Calculated properties

We ran SevenNet-l3i5 (machine-learned potential) on cubic Ba2AgSb in Fm-3m, #225 (+1.5% biaxial strain in the (001) plane) and found that its elastic strain energy is 2.533 meV atom⁻¹ and its half-trace of the in-plane stress tensor (compression negative) is 0.722 GPa.

When rhombohedral CdHgAsI in R3m, #160 (-2% biaxial strain in the (0001) plane) is calculated with PBE, the elastic strain energy is 7.605 meV atom⁻¹ and the half-trace of the in-plane stress tensor (compression negative) is -1.692 GPa.

We ran PBEsol on rhombohedral InGa2AlO6 in R3, #146 (+2.4% biaxial strain in the (0001) plane, other dimensions held) and found that its elastic strain energy is 17.52 meV atom⁻¹ and its half-trace of the in-plane stress tensor (compression negative) is 11.38 GPa.

We ran PBEsol on rhombohedral InAlO3 in R32, #155 (+2.25% uniaxial strain along [1-100], other dimensions held) and found that its elastic strain energy is 5.350 meV atom⁻¹ and its uniaxial tensile stress (negative in compression) is 7.470 GPa.